Simulation summary

Compound	Space group	Theory	Result
TlBH4	F-43m	DFT-r2SCAN	V_zz(Tl) 0.00 ×10²¹ V/m²; V_zz(B) 0.00 ×10²¹ V/m²; V_zz(H) 1.76 ×10²¹ V/m²; (V_xx − V_yy)/V_zz at the H site 0.00; absolute value of the nuclear quadrupole coupling constant of hydrogen 0.122 MHz; maximum hydrogen nuclear quadrupole resonance (NQR) frequency 0.091 MHz
Al4Au2Sr3	C2/m	DFT-r2SCAN	Au–Al nearest-neighbor distance 2.61 Å; Sr–Al nearest-neighbor distance 3.34 Å
PaSr2Rb3S6	C2/m	r²SCAN+rVV10	average volume per atom 30 Å³ per atom
Zr2Sc	C2/c	DFT-r2SCAN	interband part of Im ε(ω) at a photon energy of 0.5 eV 59; interband part of Im ε(ω) at a photon energy of 0.75 eV 49; interband part of Im ε(ω) at a photon energy of 1 eV 43; interband part of Im ε(ω) at a photon energy of 1.25 eV 33; interband part of Im ε(ω) at a photon energy of 1.5 eV 28; interband part of Im ε(ω) at a photon energy of 2 eV 26
Zr4CaO9	C2/m	DFT-r2SCAN	m_e* 1.30 m0
Bi4Ni3	C2/m	DFT-r2SCAN	D(E_F) with spin-orbit interaction 0.60 per eV per atom
WBiY2O8	Cmmm	DFT-r2SCAN	interband part of Im ε(ω) at a photon energy of 3 eV 1.2; interband part of Im ε(ω) at a photon energy of 5 eV 6.8
UBaK2Se4	P2/m	r²SCAN+rVV10 shifted to the HSE06 gap	RI at 589 nm (32° from the c axis) 2.09; 589 nm refractive index along an indicatrix axis inclined at 14° to a 2.28; refractive index n along [010] at λ = 589 nm 2.28